When Zn_5 on low-temperature (α) cristobalite SiO<sub>2</sub>(101), 4.9 F·nm⁻² (most stable three-dimensional or standing geometry) is calculated with r²SCAN+rVV10, the shortest Zn-Zn bond length in the cluster is 2.56 Å, the nearest-neighbor distance to a surface F atom is 3.22 Å, the Q<sub>Bader</sub> of the cluster is 0.13 e, the cluster net spin magnetic moment from Hirshfeld analysis is 0.0 μ_B and the cluster–substrate binding energy excluding the relaxation of the detached cluster (positive = bound) is 0.45 eV.

We ran r²SCAN+rVV10 on a cluster of 4 Zn atoms on the bare NiAl(110) surface (lowest-energy 2D structure, lying flat) and found that its shortest Zn-Zn bond length in the cluster is 2.46 Å, its nearest-neighbor distance to a surface Ni atom is 2.33 Å, its Q<sub>Bader</sub> of the cluster is -0.10 e, its cluster net spin magnetic moment from Hirshfeld analysis is 0.0 μ_B and its cluster–substrate binding energy excluding the relaxation of the detached cluster (positive = bound) is 5.84 eV.